When Tl₄O₄Cl₂IBr in Fmm2 is calculated with rev-vdW-DF2 (remark: doubtful: it includes the strain energy of another functional's geometry), the mixing enthalpy with respect to Pmm2 Tl₂O₂ClBr and Pmm2 Tl₂O₂ClI is -3.090 meV/atom.